According to r2SCAN ΔSCF on r2SCAN+rVV10 geometries, a C atom (in CH3; bonded to 3 H, and to Zn of the surface; one of 2 alike) of the adsorbed product of the step AlMe2* → AlMe* + Me* (earlier: AlMe3 monomer dissociates at its bond to Me) on clean wz-ZnO(10-10) surface (surface coverage 0.75 nm⁻²) (remark: its lab check passed, but had no case like this; the product may have lower forms) has a core-level C 1s binding energy (from the vacuum level of the adsorbate-free surface, calibrated to one measured line) of 287.71 eV.
At the G0W0@ωB97X-D3(BJ)//ωB97X-D3(BJ) level, gaseous ZrCl4(py) (name: tetrachloro(pyridine)zirconium) (remark: not checked against measurements) shows a binding energy of occupied level 13 (counted from the highest, with levels of like energy grouped) of 15.0 eV, a binding energy of occupied level 14 (counted from the highest, with levels of like energy grouped) of 15.4 eV, a binding energy of occupied level 15 (counted from the highest, with levels of like energy grouped) of 15.9 eV, a binding energy of occupied level 16 (counted from the highest, with levels of like energy grouped) of 17.2 eV, a binding energy of occupied level 17 (counted from the highest, with levels of like energy grouped) of 17.3 eV and a binding energy of occupied level 18 (counted from the highest, with levels of like energy grouped) of 18.8 eV.
According to DD-PBE0 + transition-state theory with r2SCAN prefactors, H_i defect in amorphous In-Ga-Zn oxide, cation ratio In:Ga:Zn = 1:1:4 (sample average) (remark: a learned potential made the glass; the activation energy is too high, to judge by measurements) has a log10 of the defect's diffusivity in cm²/s (at 100 °C, Fermi level at the conduction band minimum, with trapping at charge -1) of -18.3 and a log10 of the defect's diffusivity in cm²/s (at 200 °C, Fermi level at the conduction band minimum, with trapping at charge -1) of -14.7.
At the ωB97M-V/SMD//B3LYP-D4 level, Si–O bond cleavage in Si(OH)2F-OSiH3 (a cluster model of SiO2) by HF2⁻ in aqueous solution (extra explicit waters: 6, etchant: 1 M, mechanism: associative) (remark: this method missed its lab check) shows an electronic energy of the product complex relative to the separated reactants of -46.8 kJ/mol.